First-principles data

Cu2HgSiTe2Se2 (C2), Li on Hg's site, in the growth that favours it most by r2SCAN+rVV10 with HSE06 band edges => formation energy with Fermi level in mid gap 0.09 eV